Within PBEsol, Ag2CuSn (Pmm2) (-0.5% uniaxial strain along [001]) is found to have a mean atomic volume of 16.8 Å³ per atom.
Mg3CdZn2O6 (P3m1) (-1% uniaxial strain along [11-20]) was studied in PBE, where its electron band mass equals 0.29 m0.